[DD-PBE0 on HSE06 geometries] monoclinic hafnium oxide, La-on-Hf substitution, charge +2, spin 3/2, about C1 symmetry, nucleus: O with 3 Hf at 2.09 to 2.24 Å and 1 O at 2.31 Å, 5.25 Å from the atom with the most spin (remark: a lower, rearranged state exists): ¹⁷O hyperfine coupling (A_xx + A_yy + A_zz)/3 = -16.9 MHz, anisotropic part b of the ¹⁷O hyperfine interaction (A∥ = a_iso + 2b) = -22.0 MHz, ¹⁷O nuclear quadrupole coupling e²Qq/h = -6.73 MHz, local spin population from Voronoi analysis = 0.413 electrons
[PBEsol on HSE06 geometries] α-Al2O3 (R-3c), As on Al's site, charge -3, spin 1/2, about C1 symmetry, nucleus: O with 3 Al at 1.77 to 1.84 Å, 2.35 Å from the atom with the most spin (remark: this charge is never the stable one): ¹⁷O hyperfine coupling (A_xx + A_yy + A_zz)/3 = -93.2 MHz, anisotropic part b of the ¹⁷O hyperfine interaction (A∥ = a_iso + 2b) = -15.6 MHz, ¹⁷O nuclear quadrupole coupling e²Qq/h = 3.06 MHz, local spin population from Voronoi analysis = 0.106 electrons